[LAK on r2SCAN geometries] In-Zn-O in the amorphous phase (In:Zn at. ratio 5:1), O atom (neighbours Zn at 1.95 Å (which has 3 O), In at 2.08 Å (5 O), In at 2.11 Å (6 O), In at 2.34 Å (6 O); 2.98 Å from the defect) at interstitial H (charge -1; as H on metal; nearest metals Zn at 1.7 Å, In at 2.2 Å, In at 2.4 Å, Zn at 3.1 Å and In at 3.1 Å) (remark: such values missed their lab check; a learned potential made the glass; usually not the lowest form at this charge; includes a lasting rearrangement of the glass): ¹⁷O C_Q = 1.57 MHz, EFG asymmetry parameter η = 0.88
[DFT (r2SCAN)] amorphous Ga-Zn oxide (Ga:Zn = 1:2), O atom (bonded to 4 Zn; 2.81 Å from the defect) at an O vacancy (charge 0; the missing O was bonded to 1 Ga and 3 Zn; nearest metals Zn at 1.4 Å, Ga at 1.7 Å, Zn at 1.9 Å, Zn at 2.4 Å and Zn at 3.4 Å) (remark: such values missed their lab check; a learned potential made the glass): ¹⁷O C_Q = -1.73 MHz, EFG asymmetry parameter η = 0.36
[LAK on r2SCAN geometries] In-Zn-O in the amorphous phase (In:Zn at. ratio 2:1), O atom (bonded to 2 In and 1 Zn; 2.86 Å from the defect) at an O vacancy (charge 0; the missing O was bonded to 3 In and 1 Zn; nearest metals In at 1.6 Å, Zn at 1.8 Å, In at 2.0 Å, In at 2.9 Å and In at 3.7 Å) (remark: such values missed their lab check; a learned potential made the glass; includes a lasting rearrangement of the glass): ¹⁷O C_Q = 3.45 MHz
[LAK on r2SCAN geometries] In-Ga-O in the amorphous phase (In:Ga at. ratio 2:1), O atom (bonded to 3 In; 2.72 Å from the defect) at an O vacancy with one H 4.3 Å away (charge -1; as H on metal; the missing O was bonded to 2 In and 1 Ga; the metals nearest to the vacant site are In at 1.8 Å, In at 2.0 Å, In at 2.2 Å, In at 2.3 Å and In at 3.8 Å) (remark: such values missed their lab check; a learned potential made the glass; it may ionize in a larger cell; metals trap two of the electrons, and in HSE06 such forms are almost never as stable as charge +1): ¹⁷O C_Q = 5.59 MHz
[HSE06 on r2SCAN geometries] amorphous oxide with a metal composition of In:Ga:Zn = 2:3:1, O atom (bonded to 2 Ga and 1 Zn; 2.48 Å from the defect) at interstitial H (charge -1; as H on metal; nearest metals Ga at 1.7 Å, In at 2.2 Å, Ga at 2.8 Å, Zn at 2.9 Å and In at 3.0 Å) (remark: such values missed their lab check; a learned potential made the glass; usually not the lowest form at this charge; includes a lasting rearrangement of the glass): ¹⁷O C_Q = 5.30 MHz
[DFT (r2SCAN)] amorphous In-Ga-Zn oxide (In:Ga:Zn = 3:1:1), O atom (bonded to 4 In; 3.91 Å from the defect) at interstitial H (charge -1; as H on metal; nearest metals In at 1.8 Å, In at 2.2 Å, In at 2.8 Å, Ga at 3.6 Å and In at 3.6 Å) (remark: such values missed their lab check; a learned potential made the glass; the structure isn't a minimum in HSE06; usually not the lowest form at this charge; includes a lasting rearrangement of the glass): ¹⁷O C_Q = 3.24 MHz, EFG asymmetry parameter η = 0.14
[DFT (r2SCAN)] amorphous Ga-Zn oxide (Ga:Zn = 5:1), O atom (neighbours Ga at 1.81 Å (which has 4 O), Ga at 1.89 Å (5 O), Ga at 2.03 Å (5 O); 2.26 Å from the defect) at an O vacancy (charge +2; the missing O was bonded to 3 Ga; nearest metals Ga at 2.2 Å, Ga at 2.5 Å, Ga at 2.6 Å, Ga at 3.1 Å and Zn at 3.1 Å) (remark: such values missed their lab check; a learned potential made the glass): ¹⁷O C_Q = 4.78 MHz, EFG asymmetry parameter η = 0.61
[DFT (r2SCAN)] a-Ga₂O₃, O atom (bonded to 3 Ga; 3.05 Å from the defect) at interstitial H (charge -1; as a hydroxyl; nearest metals Ga at 2.4 Å, Ga at 2.5 Å, Ga at 2.7 Å, Ga at 2.7 Å and Ga at 2.8 Å) (remark: such values missed their lab check; a learned potential made the glass; metals trap two of the electrons): ¹⁷O C_Q = 5.86 MHz, EFG asymmetry parameter η = 0.37